At the r2SCAN+rVV10 level, the band of the Si-O stretch of OH bonded to Hf and Si (one mode per cell) at the reacting site after the step O-Hf(C5H5)(OH)2* + H2O → O-Hf(OH)3* + CpH (earlier: HfCp(NMe2)3 binds at O-H and loses NMe2 as HNMe2, then H2O replaces the grafted group's NMe2 with OH, releasing HNMe2 (twice)) on SiO2(101) (α-cristobalite, 4.9 single silanols/nm²) (1.6 nm² supercell) (remark: such values missed their lab check in r2SCAN+rVV10; the product may have lower forms) shows a harmonic wavenumber of 892 cm-1 and a harmonic wavenumber with D in place of H of 894 cm-1.